Calculated properties

crystal	system	theory	smallest bond length d(Ru–C) [Å]	maximum Ru–C bond length [Å]	vertical offset Δz from the highest non-H atom of the pre-adsorption surface [Å]
Ru(0001)-p(2×2)-O (θ = 1/4, hcp sites)	Ru atom (bonded to 10 C) of intact adsorbed (2,4-dimethylpentadienyl)(ethylcyclopentadienyl)ruthenium, at a coverage of 0.99/nm²	r2SCAN+rVV10	2.14	2.32	3.2